Relaxed structures from a DFT study of a Ga vacancy near the interface of SiO2 on GaN(1-100)

They can include metastable forms and reference structures, such as a clean host or a free molecule. Learned potentials proposed many of the starting structures, and made any amorphous part.

A periodic cell (Ga79H4N80O70Si35, charge -2, net moment 1 μB), relaxed in r2SCAN:
268
Lattice="12.7344 0 0 0 10.3688 0 -0.7418 0.9081 25.2844" pbc="T T T"
N 10.892 4.679 0.417
N 10.643 9.805 0.535
N 1.665 10.007 0.479
Ga 10.89 2.663 0.569
Ga 1.455 2.761 0.628
N 4.58 4.848 0.63
Ga 10.942 7.981 0.645
Ga 1.351 8.151 0.61
N 7.715 4.602 0.706
N 1.412 4.743 0.658
Ga 7.769 8.035 0.694
Ga 4.608 2.884 0.817
Ga 4.529 8.093 0.795
N 4.643 10.037 0.785
N 7.691 9.995 0.873
Ga 7.748 2.684 0.969
Ga 12.495 5.431 1.466
N 12.534 2.447 1.571
Ga 9.351 5.353 1.552
Ga 2.962 5.499 1.589
N 9.338 7.281 1.648
N 12.545 7.375 1.596
Ga 9.395 0.174 1.701
Ga 2.956 0.272 1.661
N 9.414 2.138 1.744
N 3.002 2.238 1.687
Ga 6.176 5.442 1.651
N 2.918 7.427 1.674
N 6.159 7.382 1.676
Ga 6.154 0.262 1.806
N 6.123 2.207 1.85
N 2.978 4.811 3.439
N 9.351 4.758 3.434
N 12.512 4.782 3.369
Ga 12.531 8.069 3.414
Ga 9.387 2.807 3.523
Ga 12.523 2.803 3.455
Ga 2.968 2.854 3.494
N 6.157 4.805 3.5
Ga 2.937 8.034 3.49
Ga 6.162 8.005 3.509
Ga 9.361 7.967 3.461
N 9.348 9.922 3.537
N 2.979 9.988 3.501
Ga 6.156 2.852 3.612
N 12.531 9.936 3.595
N 6.152 9.953 3.601
Ga 1.357 5.437 4.334
Ga 10.951 5.421 4.343
Ga 1.342 0.234 4.367
Ga 4.54 0.248 4.441
Ga 7.778 0.222 4.438
Ga 10.982 0.204 4.383
N 1.377 2.207 4.402
N 10.962 2.177 4.437
Ga 7.777 5.425 4.384
Ga 4.548 5.451 4.392
N 1.368 7.371 4.423
N 4.546 7.393 4.432
N 7.759 7.366 4.431
N 10.952 7.353 4.405
N 4.543 2.207 4.469
N 7.78 2.185 4.463
Ga 1.371 2.834 6.22
Ga 10.944 2.827 6.242
N 1.369 4.791 6.208
N 4.563 4.802 6.248
N 7.764 4.788 6.243
N 10.94 4.784 6.218
Ga 1.374 8.033 6.235
Ga 10.957 8.021 6.22
Ga 4.556 2.847 6.27
Ga 7.771 2.834 6.27
Ga 4.548 8.024 6.259
Ga 7.761 8.014 6.252
N 1.4 9.98 6.267
N 4.555 9.975 6.282
N 7.756 9.965 6.287
N 10.926 9.966 6.281
Ga 2.953 5.441 7.134
Ga 6.168 5.435 7.146
Ga 9.362 5.427 7.149
Ga 12.522 5.434 7.14
Ga -0.202 10.598 7.147
N -0.209 2.191 7.17
N 2.962 2.203 7.165
N 6.166 2.202 7.178
N 9.354 2.197 7.204
N -0.195 7.383 7.213
N 2.958 7.389 7.215
N 6.149 7.383 7.181
N 9.365 7.375 7.17
Ga 2.962 10.614 7.173
Ga 6.153 10.612 7.158
Ga 9.355 10.607 7.17
Ga -0.221 2.839 8.978
Ga 2.964 2.845 8.969
Ga 6.169 2.848 8.992
Ga 9.344 2.841 9.024
N -0.218 4.797 9.002
N 2.958 4.803 8.985
N 6.172 4.801 9.003
N 9.354 4.791 9.01
Ga -0.179 8.025 9.048
Ga 6.145 8.024 9.005
Ga 9.371 8.023 8.984
N -0.203 9.971 9.01
N 2.968 9.976 9.019
N 6.147 9.974 8.999
N 9.345 9.977 9.02
Ga 2.96 8.032 9.054
N 1.373 2.184 9.871
N 4.57 2.193 9.879
Ga 4.561 5.449 9.876
Ga 7.771 5.415 9.935
Ga 10.934 5.42 9.948
Ga 1.371 5.462 9.907
N 7.765 7.366 9.875
Ga 1.382 10.586 9.937
Ga 4.557 10.601 9.918
Ga 7.736 10.631 9.886
Ga 10.947 10.613 9.911
N 7.742 2.219 9.969
N 10.936 2.206 9.953
N 4.553 7.398 9.996
N 10.955 7.373 9.961
N 1.403 7.406 10.091
Ga 1.379 2.878 11.637
Ga 4.554 2.856 11.666
N 1.362 4.841 11.727
N 4.564 4.813 11.689
Ga 7.774 8.043 11.65
N 4.536 9.968 11.748
N 7.721 9.988 11.694
N 10.949 9.961 11.74
Ga 7.716 2.843 11.818
Ga 10.942 2.855 11.778
N 7.788 4.785 11.809
N 10.909 4.803 11.811
Ga 4.577 8.033 11.849
Ga 10.958 8.013 11.773
N 1.388 9.941 11.774
Ga 1.41 8.019 12.009
N 2.952 2.237 12.529
N -0.16 2.154 12.619
N 6.253 7.344 12.626
Ga 9.327 10.591 12.602
N 6.09 2.151 12.733
N 9.339 2.157 12.657
Ga 2.984 5.422 12.656
Ga 6.149 5.387 12.658
N 9.323 7.429 12.662
Ga -0.201 10.551 12.7
Ga 2.961 10.622 12.728
Ga 6.135 10.555 12.681
Ga -0.213 5.374 12.755
Ga 9.346 5.446 12.812
N -0.241 7.328 12.919
N 3.105 7.375 13.123
H 9.369 2.434 13.64
Si 0.036 2.766 14.247
Si 2.894 2.874 14.167
O 5.992 4.422 14.196
O 2.883 4.461 14.164
O 6.1 9.547 14.212
O 9.169 9.783 14.205
H 2.886 10.303 14.209
Si 5.756 2.849 14.332
O -0.193 4.347 14.265
Si 6.376 7.974 14.27
Si 9.223 8.187 14.266
O -0.224 9.622 14.284
Si 12.154 8.081 14.522
O 9.475 5.034 14.592
O 1.508 2.31 14.791
O 4.271 2.37 14.834
Si 3.634 7.482 14.896
O 7.835 7.607 14.906
O 5.216 7.087 14.968
O 10.609 7.759 14.956
O 11.652 1.92 15.054
O 6.671 2.154 15.433
O 3.68 8.921 15.691
O 0.169 7.387 15.768
O 2.855 6.449 15.861
Si 9.373 4.708 16.163
O 7.909 4.137 16.512
Si 11.379 2.286 16.601
O 10.392 3.533 16.603
Si 7.287 2.696 16.819
O 8.284 1.481 17.103
O 9.635 5.872 17.248
O 0.052 2.713 17.253
Si 3.899 9.173 17.297
O 10.795 1.024 17.421
Si 0.1 7.598 17.388
Si 2.79 6.421 17.494
O 0.406 9.177 17.579
O 2.799 10.307 17.663
O 1.246 6.595 17.948
O 3.634 7.717 17.973
O 5.292 9.634 18.005
O 6.322 2.929 18.073
Si 9.367 1.07 18.191
O 3.426 5.102 18.171
O 11.482 7.302 18.199
Si 1.443 9.997 18.499
Si 10.123 6.537 18.636
Si 0.435 2.515 18.812
O 9.001 10.014 18.771
O 0.821 0.979 19.076
O 1.644 3.483 19.121
O 8.928 7.505 19.118
O 9.398 2.235 19.314
O 4.152 2.788 19.339
Si 3.116 4.017 19.35
Si 5.737 2.548 19.524
Si 5.626 9.836 19.614
O 11.931 2.953 19.724
O 1.834 9.006 19.682
Si 8.555 8.895 19.835
O 6.039 1.008 19.852
O 10.438 5.601 19.939
O 6.938 8.967 20.043
Si 10.594 2.377 20.413
O 4.305 9.535 20.519
O 6.368 3.425 20.729
O 3.173 4.637 20.826
O 3.309 7.191 20.833
Si 2.909 8.739 20.844
O 10.917 0.876 20.871
O 8.171 5.306 21.145
O 5.494 5.837 21.205
O 9.442 9.086 21.18
Si 9.772 5.067 21.339
O 10.096 3.48 21.47
Si 6.691 4.787 21.547
Si 3.896 5.884 21.526
O 12.069 8.967 21.759
Si 10.734 9.904 21.775
O 2.062 9.052 22.16
O 10.361 5.747 22.708
Si 0.579 9.263 22.812
O 3.485 5.826 23.093
O 0.372 10.861 23.064
O 6.679 4.663 23.158
O 10.525 10.456 23.25
O 2.716 0.974 23.671
O 8.166 11.105 23.666
O 5.448 11.116 23.833
O 8.276 6.553 23.916
Si 9.884 6.447 24.119
O 5.64 6.803 24.117
Si 1.175 1.268 24.227
O 0.516 8.403 24.167
Si 9.694 1.002 24.273
O 10.045 2.588 24.33
O 0.863 2.854 24.305
Si 6.901 5.829 24.263
Si 4.048 6.634 24.376
O 10.431 7.908 24.369
Si 6.877 1.189 24.508
Si 4.054 1.336 24.458
O 4.121 2.936 24.55
O 3.497 8.117 24.509
H 7.078 8.699 24.475
O 6.974 2.763 24.677
H 0.696 6.031 24.991

A periodic cell (Ga79H4N80O70Si35, charge -1), relaxed in r2SCAN:
268
Lattice="12.7344 0 0 0 10.3688 0 -0.7418 0.9081 25.2844" pbc="T T T"
N 10.872 4.818 0.323
N 1.465 4.915 0.535
N 4.593 4.899 0.638
Ga 10.917 8.074 0.588
Ga 1.382 8.238 0.587
N 10.665 9.896 0.572
N 1.617 10.093 0.563
Ga 10.904 2.888 0.683
N 7.722 4.655 0.678
Ga 7.756 8.102 0.665
Ga 1.429 2.991 0.786
Ga 4.541 8.148 0.774
N 4.636 10.097 0.79
Ga 4.607 2.947 0.852
N 7.691 10.063 0.87
Ga 7.75 2.751 0.994
Ga 12.506 5.611 1.214
Ga 9.342 5.421 1.503
N 12.541 7.508 1.536
Ga 6.19 5.484 1.64
Ga 2.988 5.572 1.56
N 9.334 7.336 1.603
Ga 9.386 0.224 1.711
Ga 2.961 0.316 1.686
N 2.986 2.29 1.716
N 6.166 7.425 1.659
N 2.93 7.484 1.658
Ga 6.153 0.302 1.811
N 9.434 2.19 1.762
N 6.125 2.245 1.867
N 12.525 3.182 2.068
N 12.511 4.625 2.93
Ga 12.532 8.162 3.347
N 2.99 4.811 3.4
N 9.341 4.761 3.384
Ga 9.355 7.939 3.432
Ga 12.525 1.927 3.472
Ga 2.972 2.848 3.527
Ga 9.388 2.807 3.546
N 6.163 4.816 3.485
Ga 2.954 8.011 3.48
Ga 6.166 8.009 3.501
N 9.324 9.89 3.53
N 3.011 9.96 3.513
Ga 6.159 2.865 3.63
N 6.155 9.955 3.596
N 12.532 10.143 3.623
Ga 10.98 5.328 4.215
Ga 1.343 5.356 4.223
N 11.006 7.317 4.333
Ga 7.764 0.213 4.449
Ga 4.556 5.439 4.387
Ga 7.779 5.414 4.378
N 1.32 7.345 4.359
N 4.551 7.378 4.424
N 7.767 7.352 4.417
Ga 4.564 0.24 4.459
N 1.439 2.102 4.455
N 10.896 2.071 4.489
N 4.552 2.197 4.478
N 7.779 2.175 4.467
Ga 1.469 10.505 4.499
Ga 10.862 10.473 4.505
N 10.959 4.741 6.129
N 1.356 4.751 6.127
Ga 1.368 2.792 6.231
N 4.566 4.769 6.23
N 7.766 4.755 6.224
Ga 1.371 7.936 6.23
Ga 10.966 7.92 6.211
Ga 7.764 7.984 6.247
Ga 4.559 2.815 6.285
Ga 7.773 2.801 6.281
Ga 10.948 2.784 6.252
Ga 4.553 7.994 6.258
N 1.407 9.884 6.319
N 4.558 9.945 6.288
N 7.758 9.936 6.287
N 10.922 9.867 6.328
Ga 2.95 5.392 7.106
Ga 6.17 5.402 7.141
Ga 9.371 5.377 7.117
Ga 12.523 5.373 7.109
N 9.368 7.321 7.15
N -0.209 2.135 7.171
N 2.96 2.163 7.172
N 6.169 2.168 7.183
N 9.358 2.156 7.209
N -0.193 7.316 7.204
N 2.961 7.337 7.196
N 6.154 7.351 7.17
Ga -0.202 10.54 7.174
Ga 2.976 10.573 7.205
Ga 6.157 10.58 7.173
Ga 9.346 10.565 7.198
Ga -0.221 2.79 8.986
Ga 2.963 2.806 8.979
Ga 6.169 2.812 9.001
Ga 9.345 2.802 9.032
N -0.218 4.748 8.97
N 2.95 4.763 8.955
N 6.172 4.765 8.989
N 9.362 4.751 8.979
Ga -0.177 7.975 9.047
Ga 2.958 7.987 9.049
Ga 6.146 7.987 9.003
Ga 9.375 7.976 8.977
N -0.203 9.923 9.018
N 2.971 9.932 9.029
N 6.148 9.937 9.002
N 9.343 9.931 9.027
N 1.372 2.141 9.874
N 4.569 2.156 9.88
Ga 1.368 5.42 9.894
Ga 4.555 5.412 9.863
Ga 7.775 5.377 9.92
Ga 10.936 5.377 9.934
N 7.768 7.328 9.862
N 10.957 7.33 9.949
Ga 1.383 10.544 9.948
Ga 4.559 10.564 9.93
Ga 7.734 10.595 9.895
Ga 10.945 10.572 9.92
N 7.742 2.183 9.968
N 10.935 2.164 9.954
N 4.552 7.36 9.983
N 1.403 7.363 10.079
Ga 1.374 2.841 11.643
Ga 7.774 8.009 11.643
Ga 4.549 2.822 11.669
N 1.359 4.805 11.711
N 4.556 4.779 11.673
N 10.947 9.924 11.739
N 7.719 9.953 11.695
Ga 7.713 2.808 11.822
Ga 10.94 2.819 11.784
N 7.787 4.751 11.789
N 10.908 4.767 11.795
Ga 4.574 7.998 11.847
Ga 10.959 7.976 11.767
N 1.387 9.904 11.775
N 4.534 9.933 11.752
Ga 1.413 7.984 12.011
N 2.947 2.203 12.531
N -0.166 2.121 12.624
Ga 6.146 5.357 12.639
N 6.251 7.311 12.614
N 9.323 7.397 12.648
Ga 9.326 10.556 12.607
N 6.086 2.118 12.728
N 9.336 2.122 12.657
Ga -0.215 5.345 12.743
Ga 2.981 5.392 12.652
Ga -0.203 10.52 12.699
Ga 6.135 10.522 12.686
Ga 2.959 10.589 12.735
Ga 9.342 5.417 12.797
N -0.241 7.298 12.907
N 3.102 7.345 13.115
H 9.367 2.398 13.641
Si 2.887 2.845 14.17
O 2.874 4.432 14.157
O 5.978 4.397 14.175
O 6.104 9.512 14.209
O 9.169 9.743 14.204
H 2.877 10.268 14.213
Si 0.029 2.743 14.253
Si 5.75 2.825 14.326
O -0.191 4.326 14.252
Si 6.377 7.938 14.263
Si 9.223 8.147 14.259
O -0.233 9.596 14.278
Si 12.155 8.051 14.513
O 9.453 5.022 14.576
O 1.5 2.282 14.793
O 4.268 2.342 14.831
Si 3.634 7.465 14.899
O 7.835 7.565 14.893
O 10.612 7.716 14.941
O 5.212 7.056 14.956
O 11.63 1.927 15.067
O 6.676 2.146 15.424
O 3.691 8.904 15.691
O 0.183 7.372 15.755
O 2.852 6.437 15.863
Si 9.342 4.732 16.156
O 7.883 4.151 16.506
Si 11.358 2.324 16.609
O 10.381 3.579 16.608
Si 7.256 2.714 16.817
O 8.245 1.503 17.138
O 9.574 5.926 17.219
O 0.034 2.75 17.256
Si 3.9 9.172 17.298
O 10.769 1.072 17.437
Si 0.105 7.6 17.372
Si 2.787 6.423 17.497
O 0.412 9.178 17.56
O 2.799 10.31 17.655
O 1.244 6.599 17.95
O 6.255 2.964 18.041
O 3.632 7.718 17.98
O 5.294 9.641 18.003
Si 9.348 1.132 18.218
O 3.424 5.106 18.172
O 11.472 7.314 18.155
Si 1.436 10.008 18.485
Si 10.1 6.582 18.598
Si 0.42 2.532 18.811
O 9.005 10.091 18.841
O 0.797 0.988 19.054
O 1.64 3.483 19.123
O 8.948 7.577 19.13
O 9.384 2.333 19.304
O 4.139 2.828 19.413
Si 3.095 4.047 19.366
Si 5.729 2.586 19.515
Si 5.632 9.874 19.606
O 11.931 2.989 19.739
O 1.827 9.025 19.678
O 6.055 1.047 19.827
O 10.416 5.622 19.882
Si 8.557 8.949 19.873
O 6.936 9.005 20.064
Si 10.57 2.457 20.412
O 4.303 9.603 20.508
O 6.39 3.467 20.704
O 3.098 4.726 20.819
O 10.853 0.956 20.885
Si 2.899 8.84 20.86
O 3.28 7.291 20.953
O 8.141 5.389 21.098
O 5.449 5.863 21.194
O 9.427 9.139 21.237
Si 9.741 5.138 21.287
O 10.072 3.558 21.477
Si 6.675 4.841 21.509
Si 3.857 5.935 21.542
O 12.068 9.112 21.782
Si 10.703 10.002 21.809
O 2.063 9.287 22.149
O 10.324 5.865 22.636
Si 0.58 9.433 22.816
O 6.695 4.718 23.124
O 3.473 5.829 23.119
O 0.325 11.015 23.14
O 10.523 10.591 23.281
O 8.207 0.908 23.707
O 2.632 1.175 23.762
O 5.431 11.217 23.845
O 8.233 6.67 23.874
Si 9.84 6.564 24.032
O 5.628 6.853 24.108
O 0.541 8.526 24.146
Si 6.893 5.881 24.227
Si 9.738 1.148 24.33
Si 1.085 1.412 24.337
O 10.42 8.013 24.31
Si 4.042 6.67 24.371
H 7.053 8.8 24.44
Si 6.872 1.291 24.514
Si 4.034 1.442 24.477
O 10.171 2.719 24.497
O 0.657 2.973 24.515
O 3.484 8.153 24.502
O 4.145 3.037 24.577
O 6.954 2.862 24.697
H 0.866 6.107 24.849

A periodic cell (Ga79H4N80O70Si35, charge -1), relaxed in r2SCAN:
268
Lattice="12.7344 0 0 0 10.3688 0 -0.7418 0.9081 25.2844" pbc="T T T"
N 10.893 4.669 0.415
N 10.579 9.752 0.526
N 1.695 10.002 0.456
Ga 10.946 2.641 0.612
N 1.418 4.759 0.65
N 4.581 4.859 0.624
Ga 10.928 7.925 0.637
Ga 1.352 8.121 0.597
Ga 1.425 2.77 0.656
N 7.713 4.604 0.697
Ga 7.76 8.024 0.681
Ga 4.61 2.9 0.805
Ga 4.536 8.091 0.784
N 4.638 10.04 0.769
N 7.69 9.99 0.86
Ga 7.756 2.692 0.957
Ga 9.35 5.337 1.546
Ga 12.493 5.4 1.46
N 12.557 2.391 1.593
Ga 6.177 5.443 1.645
Ga 2.964 5.504 1.581
N 9.328 7.273 1.643
N 12.542 7.372 1.586
Ga 9.37 0.192 1.717
Ga 2.974 0.305 1.666
N 9.418 2.136 1.742
N 3.008 2.252 1.68
N 2.915 7.442 1.662
N 6.158 7.386 1.668
Ga 6.151 0.274 1.803
N 6.127 2.212 1.835
Ga 12.523 2.813 3.426
N 2.974 4.826 3.43
N 9.347 4.761 3.428
N 12.509 4.805 3.368
Ga 12.521 8.035 3.409
Ga 9.383 2.812 3.525
Ga 2.969 2.868 3.491
N 6.153 4.811 3.491
Ga 2.936 8.045 3.486
Ga 6.157 8.009 3.505
Ga 9.351 7.965 3.461
N 9.341 9.923 3.532
N 2.972 10 3.487
Ga 6.155 2.859 3.603
N 12.518 9.921 3.621
N 6.147 9.959 3.588
Ga 1.355 5.442 4.336
Ga 10.943 5.42 4.346
Ga 7.766 0.229 4.443
Ga 10.952 0.226 4.399
Ga 1.356 0.265 4.368
Ga 4.539 0.26 4.44
N 1.375 2.221 4.396
N 10.964 2.186 4.431
Ga 7.77 5.426 4.383
Ga 4.546 5.457 4.39
N 1.361 7.387 4.412
N 4.539 7.402 4.419
N 7.753 7.37 4.423
N 10.947 7.36 4.397
N 4.541 2.215 4.458
N 7.775 2.189 4.455
Ga 1.366 2.845 6.22
Ga 10.94 2.835 6.242
N 1.365 4.802 6.199
N 4.557 4.808 6.238
N 7.758 4.793 6.235
N 10.934 4.791 6.212
Ga 1.368 8.037 6.237
Ga 10.95 8.02 6.225
N 1.385 9.988 6.244
Ga 7.765 2.839 6.269
Ga 4.552 2.854 6.267
Ga 4.543 8.03 6.256
Ga 7.754 8.017 6.252
N 4.546 9.981 6.27
N 7.749 9.969 6.279
N 10.924 9.97 6.269
Ga 2.949 5.446 7.133
Ga 6.162 5.438 7.145
Ga 12.517 5.438 7.142
N 2.956 2.209 7.155
N 6.16 2.206 7.17
N 9.35 2.202 7.195
N 12.521 2.199 7.164
Ga 9.354 5.429 7.151
N -0.201 7.39 7.205
N 2.951 7.397 7.204
N 6.142 7.388 7.171
N 9.359 7.379 7.162
Ga -0.209 10.609 7.153
Ga 2.955 10.623 7.167
Ga 6.146 10.617 7.158
Ga 9.346 10.614 7.17
Ga -0.226 2.844 8.979
Ga 2.959 2.849 8.967
Ga 9.339 2.844 9.023
Ga 6.163 2.851 8.991
N -0.223 4.802 8.994
N 2.952 4.807 8.975
N 6.166 4.804 8.994
N 9.349 4.794 9.003
Ga -0.184 8.027 9.05
Ga 6.138 8.026 9.003
Ga 9.365 8.025 8.984
N -0.209 9.975 9
N 2.958 9.98 9.003
N 6.14 9.976 8.99
N 9.341 9.979 9.009
Ga 2.953 8.035 9.053
N 1.368 2.186 9.864
N 4.563 2.195 9.87
N 10.93 2.208 9.946
Ga 7.764 5.416 9.933
Ga 10.927 5.422 9.947
Ga 1.366 5.465 9.906
Ga 4.555 5.451 9.873
N 7.759 7.368 9.866
Ga 1.376 10.59 9.936
Ga 4.548 10.604 9.913
Ga 7.729 10.633 9.882
Ga 10.941 10.617 9.911
N 7.736 2.221 9.96
N 4.545 7.401 9.986
N 10.949 7.376 9.954
N 1.397 7.409 10.083
Ga 1.374 2.879 11.635
Ga 7.768 8.043 11.646
Ga 4.548 2.856 11.663
N 1.355 4.841 11.72
N 4.557 4.813 11.682
N 4.527 9.968 11.738
N 7.715 9.989 11.685
N 10.943 9.962 11.733
Ga 7.709 2.844 11.815
Ga 10.937 2.856 11.777
N 7.781 4.786 11.8
N 10.903 4.804 11.805
Ga 4.569 8.033 11.846
Ga 10.952 8.013 11.772
N 1.381 9.941 11.766
Ga 1.405 8.02 12.011
N 2.947 2.236 12.523
N -0.166 2.155 12.613
N 9.333 2.157 12.649
N 6.245 7.344 12.617
Ga 9.321 10.592 12.599
N 6.084 2.15 12.724
Ga 2.978 5.422 12.652
Ga 6.142 5.387 12.653
N 9.316 7.429 12.655
Ga -0.207 10.553 12.697
Ga 2.955 10.623 12.724
Ga 6.128 10.555 12.674
Ga -0.22 5.375 12.752
Ga 9.338 5.446 12.808
N -0.248 7.329 12.913
N 3.096 7.375 13.114
H 9.362 2.434 13.633
Si 0.032 2.766 14.243
Si 2.891 2.873 14.163
O 5.989 4.42 14.188
O 2.88 4.46 14.158
O 6.091 9.546 14.201
O 9.161 9.783 14.198
H 2.879 10.298 14.202
Si 5.753 2.847 14.326
O -0.197 4.348 14.259
Si 6.368 7.973 14.263
Si 9.214 8.187 14.261
O -0.23 9.621 14.277
Si 12.147 8.081 14.519
O 9.467 5.028 14.584
O 1.505 2.31 14.785
O 4.269 2.367 14.826
Si 3.626 7.482 14.892
O 7.826 7.605 14.898
O 10.601 7.758 14.949
O 11.65 1.919 15.048
O 5.207 7.084 14.957
O 6.672 2.151 15.422
O 3.675 8.921 15.684
O 0.161 7.386 15.764
O 2.847 6.449 15.856
Si 9.365 4.704 16.156
O 7.903 4.132 16.51
Si 11.372 2.284 16.595
O 10.383 3.529 16.596
Si 7.277 2.692 16.813
O 8.263 1.47 17.109
O 9.631 5.871 17.238
O 0.042 2.714 17.253
Si 3.893 9.174 17.289
O 10.786 1.022 17.41
Si 0.093 7.598 17.384
Si 2.783 6.422 17.49
O 0.397 9.177 17.575
O 2.793 10.307 17.658
O 1.24 6.597 17.945
O 3.628 7.719 17.97
O 5.287 9.636 17.996
O 6.305 2.931 18.062
Si 9.359 1.063 18.183
O 3.417 5.103 18.169
O 11.476 7.301 18.198
Si 1.435 9.998 18.489
Si 10.117 6.531 18.626
Si 0.427 2.514 18.81
O 9.015 10.005 18.772
O 0.813 0.978 19.075
O 1.632 3.485 19.128
O 8.92 7.493 19.118
O 9.391 2.226 19.31
O 4.141 2.787 19.341
Si 3.106 4.016 19.345
Si 5.727 2.55 19.513
Si 5.625 9.84 19.602
O 11.924 2.945 19.731
O 1.825 9.009 19.677
O 6.036 1.011 19.848
Si 8.55 8.886 19.826
O 10.431 5.59 19.93
O 6.936 8.971 20.036
Si 10.582 2.374 20.408
O 4.306 9.536 20.511
O 6.359 3.429 20.721
O 3.169 4.637 20.824
O 3.295 7.195 20.839
Si 2.908 8.746 20.828
O 10.899 0.88 20.895
O 8.164 5.311 21.148
O 5.489 5.847 21.202
O 9.435 9.072 21.18
Si 9.764 5.06 21.325
O 10.078 3.471 21.471
Si 6.681 4.79 21.535
Si 3.89 5.886 21.515
O 12.073 8.969 21.744
Si 10.726 9.89 21.762
O 2.069 9.078 22.151
O 10.36 5.732 22.701
Si 0.583 9.277 22.784
O 0.364 10.879 23.047
O 3.49 5.826 23.09
O 6.666 4.669 23.152
O 10.533 10.41 23.261
O 2.718 0.982 23.66
O 8.174 11.096 23.659
O 5.453 11.122 23.825
O 8.278 6.556 23.919
Si 9.885 6.426 24.108
O 5.643 6.821 24.122
Si 9.699 0.987 24.242
Si 1.182 1.297 24.181
O 0.517 8.43 24.151
O 0.854 2.863 24.321
Si 6.898 5.834 24.25
Si 4.061 1.349 24.442
O 10.101 2.543 24.369
Si 4.049 6.641 24.363
O 10.447 7.886 24.361
Si 6.882 1.194 24.494
O 4.127 2.944 24.54
O 3.491 8.123 24.501
H 7.095 8.711 24.461
O 7.004 2.763 24.666
H 0.705 6.028 24.976
